Computed values

NbTcSi (P-62m); r2SCAN meta-GGA; energy of formation: -0.7 eV per atom
K3Ta3Si2O13 (P-62m); r2SCAN+rVV10; energy of formation: -3.0 eV per atom
tetragonal Sr(OH)F (P4/nmm); r2SCAN+rVV10; energy of formation: -2.9 eV per atom
monoclinic Ac₂HfTiO₆ (actinium hafnium titanium oxide) (P2₁/c); r2SCAN meta-GGA; energy of formation: -3.5 eV per atom